DFT results

| crystal | system | method | remark | e²qQ/h of ²⁷Al [MHz] | quadrupolar asymmetry parameter ηQ | Voronoi atomic spin population ρ [electrons] | spin-up minus spin-down s occupation in the atom's PAW sphere [electrons] | l = 1 component of the spin population in the atom's PAW sphere [electrons] | d-orbital spin population in the atom's PAW sphere [electrons] |
|---|---|---|---|---|---|---|---|---|---|
| θ-aluminum(III) oxide | V_Al center, charge +1, spin 1, on the Al site with 4 O at a mean 1.77 Å, about C1 symmetry, nucleus: Al with 6 O at 1.84 to 2.00 Å, 1.89 Å from the atom with the most spin, mean of 2 alike | HSE06 | the state is in doubt | 3.55 | 0.38 | -0.005 | -0.003 | -0.005 | -0.001 |
| aluminium nitride | Al_N center, charge +1, spin 3/2, about C3v symmetry, nucleus: Al with 4 Al at 2.37 to 2.39 Å, part of the defect and with the most spin | HSE06 | - | -4.01 | 0.00 | 1.175 | 0.031 | 0.485 | 0.018 |